r²SCAN predicts that LaFe3IrSb12 in R-3 (temperature: 300) has a c-axis lattice thermal conductivity at 300 K from the Boltzmann transport equation with r2SCAN of 3.37 W/(m·K). r²SCAN gives Pt₃SeS₂ in C2/c (temperature: 300) a c-axis lattice thermal conductivity at 300 K from the Boltzmann transport equation with r2SCAN of 40.28 W/(m·K).